crystal, system, theory, remark, surface stress f along the 5.08 Å cell axis (f > 0 for tension) [N/m], "surface stress ⊥ 5.08 Å cell edge (+ tensile, − compressive) [N/m]", magnitude of the surface shear stress along the 5.08 Å cell edge [N/m]
T-phase (P42/nmc) ZrO₂ (110) film with 6 layers of metal ions and vacuum on both sides, "indices referred to a 3.6 × 3.6 × 5.2 Å cell, 1 × (2 N substituting for 3 O) per 26 Å² surface cell on each side", r2SCAN+rVV10, not checked against measurements; it may have no barrier to the lower form; only metastable, -2.97, 0.95, 0.30